DFT results

Compound & Case & Method & Remark & Result \\
\hline
hydroxylated α-cristobalite SiO2(101) (single silanols, 4.9 OH/nm²) & loss peak (mostly the O-H stretch of OH bonded to Si; the lower in wavenumber of 2 such) in the infrared difference spectrum (after less before, reacting groups only, field normal to the surface, 20 cm-1 line width) of the step O-SiH2I* + H2O → O-SiH2(OH)* + HI (earlier: SiH2I2 binds at O-H and loses I as HI), 1.6 nm² surface cell & r²SCAN+rVV10 & such values missed their lab check in r2SCAN+rVV10; the product may have lower forms & harmonic frequency ω 3694 cm^-1 \\
Si(110), with one H on each top Si atom & band of the bend of SiH bonded to three Si (6 modes per cell) at the reacting site before the step Si-H* + SiMe3(NMe2) → Si-SiMe3* + HNMe2, 1.3 nm² cell & PBEsol & - & intensity-weighted harmonic frequency ΣI_iω_i/ΣI_i 587 cm^-1 \\